At the PET-MAD-S 1.6 (machine-learned potential) level, ScTaB2 in Pmn21 (+1.5% uniaxial strain along [010]) shows an E(ε) − E(0) of 2.666 meV atom⁻¹ and a uniaxial stress (+ tensile, − compressive) of 4.695 GPa.

At the PET-OMat-S (machine-learned potential) level, AsCr2Ga in P2_1, monoclinic shows a lowest Γ-point phonon frequency excluding acoustic modes (imaginary reported as negative) of 104.0 1/cm.

According to PBE+D3(BJ), Au2InSb2Sn in R3m, rhombohedral (under uniaxial strain of +1.5% in the [0001] direction) has a N(E) within ~0.2 eV of E_F of 0.454 states/eV per atom.

According to MACE-MPA-0 (machine-learned potential), TiNb2N3 in Immm (+2% uniaxial strain along [001]) has a mean atomic volume of 10.5 Å3/atom.

According to RPBE, SrCaAl4Si4 in P2/m (-3% biaxial strain in the (001) plane) has an E(ε) − E(0) of 20.28 meV atom⁻¹ and a mean in-plane stress σ_∥ (positive = tensile) of -5.136 GPa.

According to r²SCAN, a free-standing 2D crystal of HfNbS4 (biaxial strain ε_∥ = -1%) has a N(E) within ~0.2 eV of E_F of 0.342 states/eV per atom.

According to PBE, HfN (hafnium(III) nitride) in Fm-3m, cubic (constrained to the TiN lattice) has a N(E) within ~0.2 eV of E_F of 0.248 states/eV per atom and an average Fermi velocity of 12.58 10⁵ m/s.

According to PET-MAD-S 1.6 (machine-learned potential), NaTlF4 in R-3m has a mean atomic volume of 13.4 Å3/atom.